Simulation summary

| Formula | System | Functional | Remark | Harmonic vibrational frequency (intensity-weighted average) [cm-1] | Anharmonic wavenumber estimated from a Morse potential [cm-1] | Vibrational wavenumber in the harmonic approximation with hydrogen exchanged for deuterium [cm-1] |
|---|---|---|---|---|---|---|
| OH-terminated α-cristobalite SiO₂(101) with 4.9 single Si-OH groups per nm² | band of the antisymmetric C-H stretch of CH3 bonded to N (the higher in wavenumber of 2 such; 5 modes per cell) at the reacting site after the step O-H* + Mo(NMe2)4 → O-Mo(NMe2)3* + HNMe2, slab model with a cell area of 1.6 nm² | r²SCAN+rVV10 | such values missed their lab check in r2SCAN+rVV10; the product may have lower forms | 3102 | 2971 | 2296 |